Simulation summary

| formula | system | theory | remark | result |
|---|---|---|---|---|
| β-trisilicon tetranitride | O-O pair (O_i–O_i), charge 0, on the N site with 3 Si at 1.73 to 1.74 Å, atom: N with 1 N at 1.25 Å and 1 Si at 1.72 Å, part of the defect | r2SCAN | - | ground-state q_Bader(N) -0.68 e |
| amorphous SiO2 with 4.1 OH groups/nm² | N atom (in C3H8HfN; bonded to 2 C and Hf) of the adsorbed product of the step O-H* + (O)2Hf(NEtMe)2* → (O)3Hf(NEtMe)* + HNEtMe (earlier: Hf(NEtMe)4 binds at O-H and loses NEtMe as HNEtMe, then the grafted group loses NEtMe as HNEtMe to another O-H), coverage 0.69 per nm² | r2SCAN on r2SCAN+rVV10 geometries | one small patch, and a learned potential made the glass; the surface is metastable, as it has a lower form; the product may have lower forms | ground-state partial charge on N from Bader analysis -1.28 e; q_Bader(N) with the core hole (hole charge included) -1.19 e; ΔN_Bader of the adsorbate (core-hole state minus ground state, overestimates charge transfer) 0.22 |